{"formula": "diamond cubic Si", "sg": "Fd-3m, No. 227", "case": "substitutional Mg, charge -1, spin 1/2, about C3v symmetry, nucleus: Si with 4 Si at 2.32 to 2.36 Å, 2.32 Å from the atom with the most spin, mean of 3 alike", "xc": "DD-PBE0 on HSE06 geometries", "N↑ − N↓ in the atom's Voronoi cell [electrons]": 0.022}